Calculated properties

LDA gives BiSbSe3 (R3m) (-1.5% uniaxial strain along [11-20]) a strain energy of 1.392 meV atom⁻¹ and a σ (uniaxial, tension positive) of -1.117 GPa.
MACE-MPA-0 (machine-learned potential) gives Mn2Ni4ZnGe (C2/m) (-1.2% uniaxial deformation along [001]) a strain energy of 0.467 meV atom⁻¹ and a σ (uniaxial, tension positive) of -1.018 GPa.
PET-OMAD-S (machine-learned potential) predicts that perovskite BaSnO3 (biaxially strained by +2.4% in the (110) plane) has a strain energy of 14.19 meV atom⁻¹ and a half-trace of the in-plane stress tensor (compression negative) of 6.470 GPa.
PBEsol gives SrCaCd4Bi4 (P2/m) (+3% biaxial strain in the (001) plane, other dimensions held) a strain energy of 12.77 meV atom⁻¹ and a half-trace of the in-plane stress tensor (compression negative) of 2.253 GPa.
MEAM (force field) predicts that Fe3Co2Mn (P-3m1) (biaxially strained by +2% in the (10-10) plane) has a strain energy of 8.839 meV atom⁻¹ and a half-trace of the in-plane stress tensor (compression negative) of 5.889 GPa.
PET-MAD-S 1.6 (machine-learned potential) predicts that rammelsbergite (NiAs2) (Pnnm) (biaxially strained by +1.6% in the (001) plane) has a strain energy of 5.055 meV atom⁻¹ and a half-trace of the in-plane stress tensor (compression negative) of 3.013 GPa.
SevenNet-0 (machine-learned potential) gives TiTaO4 (Cmmm) (biaxially strained by +0.5% in the (100) plane) a strain energy of 0.740 meV atom⁻¹ and a half-trace of the in-plane stress tensor (compression negative) of 2.052 GPa.
PET-MAD-S 1.6 (machine-learned potential) gives a 2D form of Bi5SbSeTe8 (in-plane strain: +2%, biaxial) a strain energy of 4.986 meV atom⁻¹ and an avg. in-plane σ2D (tension > 0) of 1.175 N/m.
SevenNet-l3i5 (machine-learned potential) gives CoPtPdNi (Cmmm) (+1% uniaxial deformation along [001]) a strain energy of 0.701 meV atom⁻¹ and a σ (uniaxial, tension positive) of 1.623 GPa.
PET-MAD-S 1.6 (machine-learned potential) predicts that ordered InP0.4As0.6 (Imm2) (biaxially strained by +1% in the (010) plane) has a strain energy of 1.866 meV atom⁻¹ and a half-trace of the in-plane stress tensor (compression negative) of 1.093 GPa.
MACE-MPA-0 (machine-learned potential) predicts that VWN2 (Imm2) (+1.6% uniaxial deformation along [001]) has a strain energy of 3.120 meV atom⁻¹ and a σ (uniaxial, tension positive) of 6.551 GPa.
RPBE predicts that ordered InSb0.25As0.75 (P-43m) (biaxially strained by +3% in the (001) plane) has a strain energy of 10.22 meV atom⁻¹ and a half-trace of the in-plane stress tensor (compression negative) of 1.668 GPa.
LDA predicts that AgAu2Sn (Pmm2) (+1.2% uniaxial strain along [010]) (remark: doubtful: the k-mesh, or the interpolation on it, may be too coarse) has a strain energy of 0.819 meV atom⁻¹ and a σ (uniaxial, tension positive) of 0.931 GPa.
rigid-ion Morse (force field) predicts that CoZnO2 (P3m1) (biaxially strained by +1.5% in the (0001) plane) (remark: not the ground state) has a strain energy of 2.496 meV atom⁻¹ and a half-trace of the in-plane stress tensor (compression negative) of 2.164 GPa.
PET-MAD-S 1.6 (machine-learned potential) predicts that ordered Sc0.25Ga0.25Al0.5N (Pm) (biaxially strained by +3% in the (010) plane) has a strain energy of 22.86 meV atom⁻¹ and a half-trace of the in-plane stress tensor (compression negative) of 10.39 GPa.
MACE-MPA-0 (machine-learned potential) predicts that Zr2TiTaSi8 (P2) (+1.12% [100]/[010] shear strain) has a strain energy of 0.452 meV atom⁻¹ and a shear stress of 0.848 GPa.